Computed values

r²SCAN gives Cl substituting for Br (2-fold site) in TlPbBr3 [Cmcm] (1 in 18) a substitution energy of -0.22 eV.
r2SCAN+D3(BJ)-ATM gives a Se_{P} center (site 3 of 6) in AlGa3P3As [Pmm2, no. 25] (1 in every 12 substituted) a substitution energy of 0.96 eV.
GGA-PBEsol predicts that a Na_{In} center in indium nitride (InN) (1 in every 24 substituted) has a substitution energy of 3.41 eV.
GGA-PBEsol predicts that a Pd_{Rh} center in L12 Rh3Ti (1 in every 24 substituted) has a substitution energy of 0.02 eV.
r²SCAN gives Cu substituting for Cd (site 5 of 7) in Cd7Se6Te [R3m] (1 in 21) a substitution energy of 1.78 eV.
r2SCAN+rVV10+SOC gives a Zn_{Cu} center in GaInCuAgSe4 [I-4, no. 82] (1 in every 4 substituted) (remark: doubtful: it includes the strain energy of another functional's geometry) a substitution energy of 0.15 eV.
HSE gives a Ca_{Nb} center in ferroelectric lithium niobate [R3c, no. 161] (1 in every 8 substituted) (remark: doubtful: it includes the strain energy of another functional's geometry) a substitution energy of 8.05 eV.
SevenNet-0 (machine-learned potential) gives Cu substituting for Zn (site 2 of 3) in Ba2Zn4In3Sn [C222] (1 in 12) a substitution energy of 0.35 eV.
PET-OMat-S (machine-learned potential) predicts that Li substituting for Zn in UNi4Zn [F-43m] (1 in 4) has a substitution energy of 0.31 eV.
GGA-PBEsol predicts that an Al_{Mo} center in molybdenum diarsenide (MoAs2) [C2/m, no. 12] (1 in every 12 substituted) has a substitution energy of 1.44 eV.
HSE gives a Pb_{Sb} center in InCu4Sb [F-43m, no. 216] (1 in every 4 substituted) (remark: doubtful: it includes the strain energy of another functional's geometry) a substitution energy of -0.07 eV.
r2SCAN+D3(BJ)-ATM predicts that a Cd_{Pd} center in CuPd2Sc [P4/mmm, no. 123] (1 in every 16 substituted) has a substitution energy of 2.36 eV.
r2SCAN-L gives a Sr_{La} center (next to 3 Rh) in CoRh3La8 [R-3m, no. 166] (1 in every 16 substituted) (remark: doubtful: it includes the strain energy of another functional's geometry) a substitution energy of 0.48 eV.
r2SCAN+D4 gives a C_{N} center (site 3 of 3) in CaB2N3H13 [P21/c, no. 14] (1 in every 12 substituted) (remark: doubtful: it includes the strain energy of another functional's geometry) a substitution energy of 2.96 eV.
HSE gives a Si_{Ge} center in La3GeS2 [P-3m1, no. 164] (1 in every 4 substituted) a substitution energy of 0.41 eV.
DFT-LDA predicts that a Pb_{In} center (site 2 of 2) in AlIn3As2Sb2 [Amm2, no. 38] (1 in every 12 substituted) (remark: doubtful: it includes the strain energy of another functional's geometry) has a substitution energy of 0.98 eV.
TM predicts that a Zr_{Ti} center in AlWTi2 [Fm-3m, no. 225] (1 in every 16 substituted) (remark: doubtful: it includes the strain energy of another functional's geometry) has a substitution energy of 0.49 eV.
r²SCAN gives an Ir_{Ti} center in cubic titanium disulfide [Fd-3m, no. 227] (1 in every 16 substituted) a substitution energy of 3.61 eV.
DFT-LDA gives a N_{S} center in Ti5S4 [I4/m, no. 87] (1 in every 12 substituted) (remark: doubtful: it includes the strain energy of another functional's geometry) a substitution energy of 0.76 eV.
r2SCAN+D3(BJ) predicts that a S_{C} center (next to 6 W) in W2NbC3 [P-6m2, no. 187] (1 in every 12 substituted) has a substitution energy of -0.21 eV.
GGA-PBEsol gives a Ga_{Si} center in Pd4Si [Fdd2, no. 43] (1 in every 6 substituted) (remark: doubtful) a substitution energy of 0.77 eV.
DFT-LDA gives a P_{Si} center (site 3 of 4) in GeSi3 [P-4m2, no. 115] (1 in every 24 substituted) (remark: doubtful: it includes the strain energy of another functional's geometry) a substitution energy of 0.12 eV.
SCAN+rVV10 predicts that a Sb_{Sn} center in tin disulfide (SnS2) [I-42d, no. 122] (1 in every 10 substituted) (remark: doubtful: it includes the strain energy of another functional's geometry) has a substitution energy of 1.63 eV.
GGA-PBEsol gives a Ti_{Sc} center in Co8Zr3Sc [R3m, no. 160] (1 in every 4 substituted) a substitution energy of 0.17 eV.